Relaxed structures from a DFT study of HfN (Fm-3m); in shear on (110) along [1-10]

They can include metastable forms, forms that only their symmetry keeps from distorting, and reference structures, such as a clean host or a free molecule. Many lattices were held, and may come from another functional.

The crystal (HfN), relaxed in r2SCAN with its shear strain held at 1.4% and its other strains free:
{"group": "C2/m", "cell": {"a": 4.492, "b": 4.523, "c": 3.198, "beta": 134.58}, "sites": [["Hf", "2a", 0, 0, 0], ["N", "2b", 0, 0.5, 0]]}

The crystal (HfN), relaxed in r2SCAN with its shear strain held at 3.5% and its other strains free:
{"group": "C2/m", "cell": {"a": 4.449, "b": 4.522, "c": 3.199, "beta": 133.93}, "sites": [["Hf", "2a", 0, 0, 0], ["N", "2b", 0, 0.5, 0]]}

The crystal (HfN), relaxed in r2SCAN with its shear strain held at 7% and its other strains free:
{"group": "C2/m", "cell": {"a": 4.388, "b": 4.519, "c": 3.201, "beta": 132.72}, "sites": [["Hf", "2a", 0, 0, 0], ["N", "2b", 0, 0.5, 0]]}

The crystal (HfN), relaxed in r2SCAN with its shear strain held at 10.5% and its other strains free:
{"group": "C2/m", "cell": {"a": 4.339, "b": 4.514, "c": 3.2, "beta": 131.3}, "sites": [["Hf", "2a", 0, 0, 0], ["N", "2b", 0, 0.5, 0]]}

The crystal (HfN), relaxed in r2SCAN with its shear strain held at 14% and its other strains free:
{"group": "C2/m", "cell": {"a": 4.31, "b": 4.5, "c": 3.194, "beta": 129.58}, "sites": [["Hf", "2a", 0, 0, 0], ["N", "2b", 0, 0.5, 0]]}

The crystal (HfN), relaxed in r2SCAN with its shear strain held at 17.5% and its other strains free:
{"group": "C2/m", "cell": {"a": 4.295, "b": 4.479, "c": 3.198, "beta": 127.89}, "sites": [["Hf", "2a", 0, 0, 0], ["N", "2b", 0, 0.5, 0]]}

The crystal (HfN), relaxed in r2SCAN with its shear strain held at 21% and its other strains free:
{"group": "C2/m", "cell": {"a": 4.286, "b": 4.46, "c": 3.208, "beta": 126.28}, "sites": [["Hf", "2a", 0, 0, 0], ["N", "2b", 0, 0.5, 0]]}

The crystal (HfN), relaxed in r2SCAN with its shear strain held at 19.25% and its other strains free:
{"group": "C2/m", "cell": {"a": 4.291, "b": 4.466, "c": 3.203, "beta": 127.08}, "sites": [["Hf", "2a", 0, 0, 0], ["N", "2b", 0, 0.5, 0]]}

The crystal (HfN), relaxed in r2SCAN with its shear strain held at 16.2% and its other strains free:
{"group": "C2/m", "cell": {"a": 4.3, "b": 4.486, "c": 3.196, "beta": 128.52}, "sites": [["Hf", "2a", 0, 0, 0], ["N", "2b", 0, 0.5, 0]]}

The crystal (HfN), relaxed in PBEsol with its shear strain held at 1.4% and its other strains free:
{"group": "C2/m", "cell": {"a": 4.473, "b": 4.504, "c": 3.184, "beta": 134.58}, "sites": [["Hf", "2a", 0, 0, 0], ["N", "2b", 0, 0.5, 0]]}

The crystal (HfN), relaxed in PBEsol with its shear strain held at 3.5% and its other strains free:
{"group": "C2/m", "cell": {"a": 4.431, "b": 4.503, "c": 3.185, "beta": 133.92}, "sites": [["Hf", "2a", 0, 0, 0], ["N", "2b", 0, 0.5, 0]]}

The crystal (HfN), relaxed in PBEsol with its shear strain held at 7% and its other strains free:
{"group": "C2/m", "cell": {"a": 4.37, "b": 4.501, "c": 3.186, "beta": 132.69}, "sites": [["Hf", "2a", 0, 0, 0], ["N", "2b", 0, 0.5, 0]]}

The crystal (HfN), relaxed in PBEsol with its shear strain held at 10.5% and its other strains free:
{"group": "C2/m", "cell": {"a": 4.322, "b": 4.496, "c": 3.182, "beta": 131.21}, "sites": [["Hf", "2a", 0, 0, 0], ["N", "2b", 0, 0.5, 0]]}

The crystal (HfN), relaxed in PBEsol with its shear strain held at 14% and its other strains free:
{"group": "C2/m", "cell": {"a": 4.295, "b": 4.48, "c": 3.176, "beta": 129.47}, "sites": [["Hf", "2a", 0, 0, 0], ["N", "2b", 0, 0.5, 0]]}

The crystal (HfN), relaxed in PBEsol with its shear strain held at 21% and its other strains free:
{"group": "C2/m", "cell": {"a": 4.27, "b": 4.443, "c": 3.191, "beta": 126.2}, "sites": [["Hf", "2a", 0, 0, 0], ["N", "2b", 0, 0.5, 0]]}

The crystal (HfN), relaxed in PBEsol with its shear strain held at 17.5% and its other strains free:
{"group": "C2/m", "cell": {"a": 4.279, "b": 4.46, "c": 3.181, "beta": 127.81}, "sites": [["Hf", "2a", 0, 0, 0], ["N", "2b", 0, 0.5, 0]]}

The crystal (HfN), relaxed in PBEsol with its shear strain held at 19.25% and its other strains free:
{"group": "C2/m", "cell": {"a": 4.276, "b": 4.449, "c": 3.187, "beta": 127.01}, "sites": [["Hf", "2a", 0, 0, 0], ["N", "2b", 0, 0.5, 0]]}

The crystal (HfN), relaxed in PBEsol with its shear strain held at 16.31% and its other strains free:
{"group": "C2/m", "cell": {"a": 4.284, "b": 4.467, "c": 3.178, "beta": 128.37}, "sites": [["Hf", "2a", 0, 0, 0], ["N", "2b", 0, 0.5, 0]]}

The crystal (HfN), relaxed in RPBE with its shear strain held at 1.4% and its other strains free:
{"group": "C2/m", "cell": {"a": 4.542, "b": 4.573, "c": 3.234, "beta": 134.59}, "sites": [["Hf", "2a", 0, 0, 0], ["N", "2b", 0, 0.5, 0]]}

The crystal (HfN), relaxed in RPBE with its shear strain held at 3.5% and its other strains free:
{"group": "C2/m", "cell": {"a": 4.499, "b": 4.573, "c": 3.235, "beta": 133.93}, "sites": [["Hf", "2a", 0, 0, 0], ["N", "2b", 0, 0.5, 0]]}

The crystal (HfN), relaxed in RPBE with its shear strain held at 7% and its other strains free:
{"group": "C2/m", "cell": {"a": 4.438, "b": 4.57, "c": 3.237, "beta": 132.71}, "sites": [["Hf", "2a", 0, 0, 0], ["N", "2b", 0, 0.5, 0]]}

The crystal (HfN), relaxed in RPBE with its shear strain held at 10.5% and its other strains free:
{"group": "C2/m", "cell": {"a": 4.391, "b": 4.563, "c": 3.234, "beta": 131.24}, "sites": [["Hf", "2a", 0, 0, 0], ["N", "2b", 0, 0.5, 0]]}

The crystal (HfN), relaxed in RPBE with its shear strain held at 14% and its other strains free:
{"group": "C2/m", "cell": {"a": 4.365, "b": 4.545, "c": 3.236, "beta": 129.61}, "sites": [["Hf", "2a", 0, 0, 0], ["N", "2b", 0, 0.5, 0]]}

The crystal (HfN), relaxed in RPBE with its shear strain held at 17.5% and its other strains free:
{"group": "C2/m", "cell": {"a": 4.35, "b": 4.522, "c": 3.248, "beta": 128.07}, "sites": [["Hf", "2a", 0, 0, 0], ["N", "2b", 0, 0.5, 0]]}

The crystal (HfN), relaxed in RPBE with its shear strain held at 21% and its other strains free:
{"group": "C2/m", "cell": {"a": 4.34, "b": 4.504, "c": 3.263, "beta": 126.54}, "sites": [["Hf", "2a", 0, 0, 0], ["N", "2b", 0, 0.5, 0]]}

The crystal (HfN), relaxed in RPBE with its shear strain held at 12.25% and its other strains free:
{"group": "C2/m", "cell": {"a": 4.375, "b": 4.555, "c": 3.235, "beta": 130.45}, "sites": [["Hf", "2a", 0, 0, 0], ["N", "2b", 0, 0.5, 0]]}

The crystal (HfN), relaxed in RPBE with its shear strain held at 15.56% and its other strains free:
{"group": "C2/m", "cell": {"a": 4.357, "b": 4.535, "c": 3.241, "beta": 128.92}, "sites": [["Hf", "2a", 0, 0, 0], ["N", "2b", 0, 0.5, 0]]}
